When the reaction Ru(PhEt)* + H2 → RuH(PhEt)* + H* (with that H on an atom that held the fragment) on amorphous WO3 with 4.1 OH per nm² (a model of tungsten's native oxide), carrying the product of Ru(PhEt)(Et-chd) → Ru(PhEt)* + Et-chd (supercell area of 1.46 nm²) is calculated with r2SCAN+rVV10 (remark: one patch of a glass that a learned potential made; the precursor's own reaction is doubtful), the H-O distance at the transition state (a bond that the reaction forms) is 2.12 Å, the Ru-H distance at the transition state (a bond that the reaction forms) is 2.51 Å, the H-H distance at the transition state (a bond that the reaction breaks) is 0.75 Å, the lower bound on the transition state's imaginary frequency is 170 cm-1 and the zero-point correction to the transition-state energy (relative to the separated reactants) is 0.07 eV. We ran r2SCAN+rVV10 on the reaction Mo(CO)2(NO)* + H2 → MoH(CO)2(NO)* + H* (with that H on an atom that held the fragment) on amorphous SiO2 with 4.1 OH per nm², carrying the product of O-H* + Mo(MeCp)(CO)2(NO) → O-Mo(CO)2(NO)* + MeCpH (supercell area of 1.45 nm²) (remark: one patch of a glass that a learned potential made; the slab has a lower form) and found that its H-O distance at the transition state (a bond that the reaction forms) is 1.12 Å, its Mo-H distance at the transition state (a bond that the reaction forms) is 1.90 Å, its H-H distance at the transition state (a bond that the reaction breaks) is 1.17 Å and its lower bound on the transition state's imaginary frequency is 683 cm-1. We ran r2SCAN+rVV10 on the reaction N-H* + RuO4 → N-RuO3(OH)* on β-Si$_3$N$_4$(0001) covered with Cl (6.0 nm⁻²) and NH (6.0 nm⁻²) (supercell area of 1.50 nm²) and found that its H-O distance at the transition state (a bond that the reaction forms) is 0.99 Å, its Ru-N distance at the transition state (a bond that the reaction forms) is 2.75 Å, its N-H distance at the transition state (a bond that the reaction breaks) is 1.86 Å and its lower bound on the transition state's imaginary frequency is 135 cm-1. When the reaction MoO2Cl2 → MoO2Cl(H)* + Cl* (addition of the surface's O-H to its oxo ligand, with what it took from the surface in brackets, in which further bonds part too) on aminated monoclinic HfO$_2$(001) with 3.8 × 10¹⁴ cm⁻² bridging NH$_2$ and 3.8 × 10¹⁴ cm⁻² bridging OH (supercell area of 1.06 nm²) is calculated with r2SCAN+rVV10 (remark: the saddle may be that of another motion; the slab has a lower form), the H-O distance at the transition state (a bond that the reaction forms) is 0.98 Å, the Mo-O distance at the transition state (a bond that the reaction forms) is 3.12 Å, the O-H distance at the transition state (a bond that the reaction breaks) is 2.21 Å and the lower bound on the transition state's imaginary frequency is 48 cm-1.